MACE-MPA-0 (machine-learned potential) gives the (010) Mo2ZrN3 surface [#36] (film 22.5 angstroms in thickness) a specific surface energy of 1.52 J m-2. r2SCAN+D3(BJ)-ATM predicts that the (11-20) ordered ZnS0.75Se0.25 surface [#156] (film 9.6 angstroms in thickness) (remark: doubtful: it includes the strain energy of another functional's geometry) has a specific surface energy of 0.56 J m-2. r²SCAN gives the (10-10) NiAs-type BiNi surface (film 3.6 angstroms in thickness) (remark: doubtful: it includes the strain energy of another functional's geometry) a specific surface energy of 0.66 J m-2. PBEsol+D3(BJ) predicts that the (110) chalcopyrite InLiSe2 surface (film 6.3 angstroms in thickness) (remark: doubtful: it includes the strain energy of another functional's geometry) has a specific surface energy of 0.71 J m-2.